Computed values

Within PBEsol0, ScAl2BiO6 (R3, no. 146) (remark: doubtful: it includes the strain energy of another functional's geometry) is found to have a mixing energy relative to Sc3BiO6 and Al3BiO6 in the R3 structure of -45.23 meV/atom.